formula  case  method  remark  Zr 3d5/2 core-level binding energy (CLBE, from the surface's pre-adsorption vacuum level, aligned to one measured peak) [eV]
hydroxylated m-ZrO2(-111) at a bridging OH coverage of 4.5 nm⁻²  surface Zr atom (bonded to 6 O, and to O of the adsorbate; 1.2 Å below the adsorbate-free surface's top heavy atom) beside the adsorbed product of the step (O)2Zr(NEtMe)2* + H2O → (O)2Zr(NEtMe)(OH)* + HNEtMe (earlier: Zr(NEtMe)4 binds at O-H and loses NEtMe as HNEtMe, then the grafted group loses NEtMe as HNEtMe to another O-H), coverage 0.75 per nm²  HSE06 ΔSCF on r2SCAN+rVV10 geometries  its lab check passed, but had no case like this; its calibration, in a metal, may not carry over; the product may have lower forms; less sure for a transition metal in a compound  186.44
(101)-oriented α-cristobalite SiO2 with a single-silanol surface concentration of 4.9 × 10¹⁴ cm⁻²  Zr atom (in C9H24N3O3Zr; bonded to 3 N, and to 2 O of the surface) of the adsorbed product of the step O-Zr(NEtMe)3* + O3 → O-Zr(NEtMe)2(NMeCHMe-OOOH)* (earlier: Zr(NEtMe)4 binds at O-H and loses NEtMe as HNEtMe), coverage 0.61 per nm²  PBEsol ΔSCF on r2SCAN+rVV10 geometries  its lab check passed, but had no case like this; its calibration, in a metal, may not carry over; the product may have lower forms; less sure for a transition metal in a compound  185.67